Compound  Space group  Case  Functional  Remark  Result
Ca2Zn4GeSi3  P-4m2  -  HISS  -  density of states within about 0.4 eV of the Fermi level 0.139 states/eV per atom
(110) Hf5MnRh4 surface  P4/mmm  slab thickness = 4.5 Å  DFT (r2SCAN)  doubtful  surface energy 1.64 J/m²
Ba2Au3InGa4  P-4m2  -  DFT (PBEsol)  -  density of states within about 0.4 eV of the Fermi level 0.505 states/eV per atom
(10-10) HfV2B6 surface  P6/mmm  slab thickness = 4.6 Å  DFT (PBEsol)  -  surface energy 3.92 J/m²
Hg4ZnS5  I-4m2  (100) surface, 8.1 Å film  SOGGA  -  ionization potential 5.46 eV
Sc3PdAl3Si2  P31m  -  AM05  -  density of states within about 0.4 eV of the Fermi level 0.433 states/eV per atom
Y4SiSe3  I4/mmm  neutral Si vacancy (VSi), 32-atom supercell, referenced to the pure elements  PET-OMat-S (machine-learned potential)  -  formation energy 2.59 eV
bcc W  -  Gd on a lattice site (GdW), 1 out of 32  hybrid DFT (HSE06)  doubtful: it includes the strain energy of another functional's geometry  substitution energy 3.06 eV
Zn3Al2Se6  R3  Bi on the Se site (BiSe) (site 1 of 4), 1 out of 24  DFT (r2SCAN)  -  net spin moment of the cell 1 μB; largest spin moment on one atom 0.222 μB
HfPdNi  I4mm  -  DFT (LDA)  -  density of states within about 0.2 eV of the Fermi level 0.704 states/eV per atom; mean Fermi velocity 3.557 10⁵ m/s
(110) Mg3Au2Zn2 surface  Cmmm  slab thickness = 11.9 Å  DFT (PBEsol)  -  surface energy 1.16 J/m²
(100) Hg3SeTe2 surface  I-4m2  slab thickness = 9.1 Å  rSCAN  doubtful: it includes the strain energy of another functional's geometry  surface energy 0.14 J/m²